formula & space group & method & remark & result \\
\hline
Li2B3O4F3 & P212121 & DFT (r2SCAN) & signs depend on the cell's orientation & electrons' part of the Pockels coefficient (r52) -0.10 pm/V; electrons' part of the Pockels coefficient (r63) -0.10 pm/V; electrons' part of the Pockels coefficient (r41) -0.09 pm/V \\
La3(TeO6)(BO3) & P63 & DFT (r2SCAN) & signs depend on the cell's orientation & electrons' part of the Pockels coefficient (r13) -0.09 pm/V; electrons' part of the Pockels coefficient (r51) -0.09 pm/V; electrons' part of the Pockels coefficient (r41) 0.00 pm/V; electrons' part of the Pockels coefficient (r33) 0.03 pm/V \\
rhombohedral AsCaLaS & No. 160 & r2SCAN and r2SCAN+rVV10 & signs depend on the cell's orientation & electrons' part of the Pockels coefficient (r33) -2.55 pm/V; electrons' part of the Pockels coefficient (r13) 0.47 pm/V; electrons' part of the Pockels coefficient (r22) -1.31 pm/V; electrons' part of the Pockels coefficient (r51) 0.54 pm/V \\